- α-cristobalite SiO2(101) with 4.9 single silanols per nm², reaction O-H* + Si2Cl6 + H2O → O-Si(SiCl3)Cl2* + HCl + H2O (first ligand exchange; SiCl3 = trichlorosilyl), 1.63 nm² cell: transition-state theory on HSE06-D3(BJ)//r2SCAN+rVV10 with a ωB97M-V cluster correction (remark: r2SCAN+rVV10 missed its lab check on barriers; the products lie above the transition state) base-10 logarithm of the forward reaction rate constant (s⁻¹) from the adsorbed complex at 100 °C 4.0, base-10 logarithm of the forward reaction rate constant (s⁻¹) from the adsorbed complex at 200 °C 5.4, base-10 logarithm of the forward reaction rate constant (s⁻¹) from the adsorbed complex at 300 °C 6.3, base-10 logarithm of the forward reaction rate constant (s⁻¹) from the adsorbed complex at 400 °C 6.9